Calculations on intermetallic ThRuAl$_{2}$ in #63 with DFT (r2SCAN) yield an energy of formation of -0.6 eV per atom.